[G0W0 with the Wannier-Mott model (from r²SCAN)] NaIn₄Br₅ in #71: lowest zero-momentum exciton energy EX (G0W0/BSE) = 2.29 eV
[G0W0 with the Bethe-Salpeter equation (from r²SCAN)] Cs₂TlAlH₆ in #225: lowest zero-momentum exciton energy EX (G0W0/BSE) = 3.22 eV, calculated excitonic binding energy entering the optical bandgap = 0.20 eV
[G0W0 with the Bethe-Salpeter equation (from r²SCAN)] calcite lutetium borate: lowest zero-momentum exciton energy EX (G0W0/BSE) = 7.04 eV
[G0W0 with the Bethe-Salpeter equation (from r²SCAN)] BeSiO₃ in #72: lowest zero-momentum exciton energy EX (G0W0/BSE) = 8.53 eV, calculated excitonic binding energy entering the optical bandgap = 0.95 eV
[G0W0 with the Wannier-Mott model (from r²SCAN)] YH2Cl in R-3m: lowest zero-momentum exciton energy EX (G0W0/BSE) = 3.46 eV
[G0W0 with the Wannier-Mott model (from r²SCAN)] ordered CaGe₀.₅Si₀.₅N₂ in #7: lowest zero-momentum exciton energy EX (G0W0/BSE) = 4.91 eV
[G0W0 with the Bethe-Salpeter equation (from r²SCAN)] SrBi₂O₆ in #162: lowest zero-momentum exciton energy EX (G0W0/BSE) = 2.85 eV, calculated excitonic binding energy entering the optical bandgap = 0.48 eV
[G0W0 with the Wannier-Mott model (from r²SCAN)] aluminium sulfide in #167: lowest zero-momentum exciton energy EX (G0W0/BSE) = 4.04 eV
[G0W0 with the Bethe-Salpeter equation (from r²SCAN)] niobyl phosphate in #5: lowest zero-momentum exciton energy EX (G0W0/BSE) = 4.55 eV, calculated excitonic binding energy entering the optical bandgap = 1.01 eV
[G0W0 with the Bethe-Salpeter equation (from r²SCAN)] gugiaite (Ca₂BeSi₂O₇): lowest zero-momentum exciton energy EX (G0W0/BSE) = 7.78 eV, calculated excitonic binding energy entering the optical bandgap = 0.82 eV
[G0W0 with the Bethe-Salpeter equation (from r²SCAN)] CaInBr₃ in #63: lowest zero-momentum exciton energy EX (G0W0/BSE) = 4.78 eV, calculated excitonic binding energy entering the optical bandgap = 0.44 eV
[G0W0 with the Wannier-Mott model (from r²SCAN)] Rb₅NaSe₃ in #38: lowest zero-momentum exciton energy EX (G0W0/BSE) = 3.37 eV